DFT results

According to B3LYP-D4/C-PCM with no outer waters, [Co(C3H6NO2)(H2O)4]+ in water (octahedral, quartet, ligand bound by 1 amine N and 1 carboxyl O; ligand, in any protonation state: L-alaninate) has a length of the bond between Co and the carboxyl O of the ligand of 2.059 Å, a Co–N coordination bond length for the ligand's amine group of 2.119 Å, a d_min(Co–OH2) of 2.145 Å and a longest Co–O(aqua) distance of 2.161 Å.